[r²SCAN+rVV10] KSb(101) in P212121, against: water: semilocal IP = 2.68 eV, electron affinity at the semilocal level = 1.78 eV